First-principles data

Calculations on a (105)-oriented surface of Ba3Cu2Sc2O5Te2 (I4/mmm, No. 139) with r2SCAN meta-GGA yield an ionization energy of 2.06 eV.
With r2SCAN meta-GGA, we obtain for the (111) surface of Sr2HfO4 (Pbam) an ionization energy of 4.16 eV.
Calculations on a (11-1)-oriented surface of TlCdB5O10 (P2_1/c, No. 14) with r2SCAN meta-GGA yield an ionization energy of 6.10 eV.
With r²SCAN+rVV10, we obtain for the (110) surface of Li4TiO4 (Cmcm) an ionization energy of 5.39 eV.
With r2SCAN meta-GGA, we obtain for the (01-12) surface of GaAlF6 (R-3) an ionization energy of 10.00 eV.
Calculations on a (010)-oriented surface of Tl2ThTe3 (Fddd, No. 70) with r²SCAN+rVV10 yield an ionization energy of 4.86 eV.